We ran LDA on a (001) slab of NbAl<sub>12</sub> (Im-3, No. 204) (7.6 Å film) and found that its WF is 4.1 eV.